Computed values

NiIrGa (No. 12) by DFT-r2SCAN -> plasma frequency ωp 4.62 eV, r.m.s. Fermi speed 4.99 ×10⁵ m/s, ρ0 × λ 13.2 ×10⁻¹⁶ Ω m², smallest principal plasma frequency 3.79 eV, ωp,max 5.22 eV, electrical resistivity times electron mean free path (ρ·λ) for transport along the best axis 11.3 ×10⁻¹⁶ Ω m²
Ti₂VCo₃ (No. 123) by DFT-r2SCAN -> plasma frequency ωp 3.66 eV, r.m.s. Fermi speed 3.94 ×10⁵ m/s, ρ0 × λ 15.5 ×10⁻¹⁶ Ω m², smallest principal plasma frequency 3.44 eV, ωp,max 3.77 eV, electrical resistivity times electron mean free path (ρ·λ) for transport along the best axis 14.6 ×10⁻¹⁶ Ω m²
TiCuZnSn (Pmmm) by DFT-r2SCAN -> plasma frequency ωp 4.39 eV, r.m.s. Fermi speed 5.42 ×10⁵ m/s, ρ0 × λ 14.9 ×10⁻¹⁶ Ω m², smallest principal plasma frequency 4.01 eV, ωp,max 4.73 eV, electrical resistivity times electron mean free path (ρ·λ) for transport along the best axis 12.8 ×10⁻¹⁶ Ω m²
ScNi₅ (No. 191) by DFT-r2SCAN -> plasma frequency ωp 4.56 eV, r.m.s. Fermi speed 3.71 ×10⁵ m/s, ρ0 × λ 9.91 ×10⁻¹⁶ Ω m², smallest principal plasma frequency 4.30 eV, ωp,max 5.03 eV, electrical resistivity times electron mean free path (ρ·λ) for transport along the best axis 7.87 ×10⁻¹⁶ Ω m²
Pt₄Cu₅Ge (No. 2) by DFT-r2SCAN -> plasma frequency ωp 5.30 eV, r.m.s. Fermi speed 7.15 ×10⁵ m/s, ρ0 × λ 13.2 ×10⁻¹⁶ Ω m², smallest principal plasma frequency 4.40 eV, ωp,max 6.45 eV, electrical resistivity times electron mean free path (ρ·λ) for transport along the best axis 9.16 ×10⁻¹⁶ Ω m²
Ba₃Sr₂Ag₃ (No. 63) by DFT-r2SCAN -> plasma frequency ωp 1.93 eV, r.m.s. Fermi speed 2.70 ×10⁵ m/s, ρ0 × λ 39.4 ×10⁻¹⁶ Ω m², smallest principal plasma frequency 1.88 eV, ωp,max 2.02 eV, electrical resistivity times electron mean free path (ρ·λ) for transport along the best axis 34.0 ×10⁻¹⁶ Ω m²
ScMgCoPt (No. 216) by DFT-r2SCAN -> plasma frequency ωp 2.72 eV, r.m.s. Fermi speed 3.66 ×10⁵ m/s, ρ0 × λ 26.0 ×10⁻¹⁶ Ω m²
TaNiRh (No. 194) by DFT-r2SCAN -> plasma frequency ωp 2.63 eV, r.m.s. Fermi speed 3.81 ×10⁵ m/s, ρ0 × λ 31.5 ×10⁻¹⁶ Ω m², smallest principal plasma frequency 2.27 eV, ωp,max 2.80 eV, electrical resistivity times electron mean free path (ρ·λ) for transport along the best axis 29.9 ×10⁻¹⁶ Ω m²
Y₅Sb₄ (No. 193) by r2SCAN+rVV10 -> plasma frequency ωp 2.40 eV, r.m.s. Fermi speed 2.82 ×10⁵ m/s, ρ0 × λ 28.5 ×10⁻¹⁶ Ω m², smallest principal plasma frequency 2.00 eV, ωp,max 3.04 eV, electrical resistivity times electron mean free path (ρ·λ) for transport along the best axis 18.0 ×10⁻¹⁶ Ω m²
YTiSb (I4/mmm) by DFT-r2SCAN -> plasma frequency ωp 2.19 eV, r.m.s. Fermi speed 2.70 ×10⁵ m/s, ρ0 × λ 29.6 ×10⁻¹⁶ Ω m², smallest principal plasma frequency 1.72 eV, ωp,max 2.39 eV, electrical resistivity times electron mean free path (ρ·λ) for transport along the best axis 24.8 ×10⁻¹⁶ Ω m²
Sc2AgSn (P4/mmm) by DFT-r2SCAN -> plasma frequency ωp 3.51 eV, r.m.s. Fermi speed 3.91 ×10⁵ m/s, ρ0 × λ 18.2 ×10⁻¹⁶ Ω m², smallest principal plasma frequency 3.33 eV, ωp,max 3.59 eV, electrical resistivity times electron mean free path (ρ·λ) for transport along the best axis 17.3 ×10⁻¹⁶ Ω m²
TiMnCoRh (No. 216) by DFT-r2SCAN -> plasma frequency ωp 3.15 eV, r.m.s. Fermi speed 3.44 ×10⁵ m/s, ρ0 × λ 19.0 ×10⁻¹⁶ Ω m², spin polarization P of the electric current 89 %